DFT results

Within DFT-HSE06, Ni on C's site in 3C-SiC in F-43m (neutral) (remark: from a small supercell, whose images affect the defect strongly) is found to have a distance from Ni to Si (the 2 nearest Si) of 2.05 Å, a stretching force constant between Ni and Si (the 2 nearest Si) of 16.9 eV/Å², a distance from Ni to Si (the 3rd to 4th nearest Si) of 2.12 Å and a stretching force constant between Ni and Si (the 3rd to 4th nearest Si) of 11.7 eV/Å².